Computed values

r²SCAN gives Ag$_2$SiO$_3$ (P2$_1$2$_1$2$_1$, orthorhombic) (uniaxial [010] strain of -0.8%) a CBM effective mass of 0.51 m_0.
MACE-MPA-0 (machine-learned potential) predicts that Ca$_2$LiPt$_4$Ge$_3$ (P$\bar{4}$m2, tetragonal) has a mean atomic volume of 18.8 Å3/atom.
r²SCAN predicts that ScHfTaO$_6$ (P$\bar{3}$1c, trigonal) has a m$_h$* (harmonic average over directions) of 1.159 m_0, a G$_{Hill}$ of 94.05 GPa, a Hill-averaged Young's modulus of 240.9 GPa, an elastic stiffness constant C$_{11}$ of 370.0 GPa and an elastic stiffness constant C$_{12}$ of 166.5 GPa.
LDA predicts that Ir3Co (Imm2) (spins 120° spiral) has a magnetic moment per atom of 0.00 Bohr magnetons per atom.
r²SCAN gives zinc-blende MgSe (biaxially strained by +1.5% in the (001) plane) a median optical excitation energy of 6.814 eV, a strain energy per atom of 1.654 meV/atom and an average of the two in-plane principal stresses (tension taken as positive) of 0.672 GPa.
LDA gives CeNi$_2$P$_2$ (I4/mmm, tetragonal) (biaxially strained by +1.6% in the (100) plane) (remark: doubtful: the average over energy may be far from the value at the Fermi level itself, and can even change the other way) an electronic density of states near the Fermi level (within about 0.2 eV) of 1.289 states/eV per atom.
PBEsol+SOC gives TiNb2Pb (P42/mmc) a magnetic moment per atom of 0.07 Bohr magnetons per atom.
rev-vdW-DF2 predicts that alpha-N (Pa-3) (+2.25% shear strain between [001] and [110]) has a strain energy per atom of 0.086 meV/atom and a τ$_{shear}$ of 0.047 GPa.
GGA-PBEsol gives Na$_2$AgBiS$_4$ (P2, monoclinic) a mean atomic volume of 21.4 Å3/atom.
HSE gives SnAs$_4$Se$_7$ (P$\bar{3}$m1, trigonal) (uniaxial [11$\bar{2}$0] strain of -1.2%) a computed band-gap energy of 0.49 eV.
r²SCAN predicts that Cd$_3$Be$_5$Te$_8$ (R3m, rhombohedral) (remark: doubtful) has a CBM effective mass of 0.23 m_0.
BLYP predicts that HfCuIn (P$\bar{6}$2m, hexagonal) (biaxially strained by +0.5% in the (0001) plane) has a mean atomic volume of 19.4 Å3/atom.
SevenNet-l3i5 (machine-learned potential) predicts that W5Ge (Cmmm) has a mean atomic volume of 15.9 Å3/atom.
GGA-PBEsol gives ScCo$_2$C (P6$_2$22, hexagonal) (at 5 GPa) a mean atomic volume of 10.9 Å3/atom.
r2SCAN+rVV10 predicts that Sn$_3$HfSSe$_7$ (Cm, monoclinic) (uniaxial [010] strain of +1%) has a strain energy per atom of 0.877 meV/atom and a σ$_{uniaxial}$ (tensile > 0) of 1.078 GPa.
PET-OMat-S (machine-learned potential) gives CsRbCaFeH6 (P3m1) an elastic stiffness constant C$_{44}$ of 12.73 GPa, a Voigt-Reuss-Hill Poisson ratio ν$_{VRH}$ of 0.195, a longitudinal wave speed c$_L$ in a polycrystal of 3.532 km s⁻¹, a v$_t$ (polycrystal) of 2.174 km s⁻¹ and a Debye temperature from elastic constants of 266.5 K.